Calculations on the point defect V_N (q = 0) in Zr3N2 [#167] (supercell size: 30 atoms, chemical potential limit: Zr-rich) with DFT (LDA) (remark: doubtful: it includes the strain energy of another functional's geometry) yield a formation energy of 0.04 eV.

Calculations on a neutral Mn vacancy in a sheet of TiMn2S6 (27-atom cell, from the pure elements) with r²SCAN+rVV10 (remark: doubtful: it includes the strain energy of another functional's geometry) yield a formation energy of 4.65 eV.

With DFT (r2SCAN), we obtain for a neutral Si-on-P antisite in Ca2Cu4Si3P [P4mm] (40-atom cell, from the pure elements) a formation energy of 0.84 eV.

With SevenNet-l3i5 (machine-learned potential), we obtain for the point defect Sb_Te (q = 0) (3-fold site) in a sheet of Bi2Sb2Se3Te3 (relative to the pure elements, supercell of 20 atoms) a formation energy of 0.69 eV.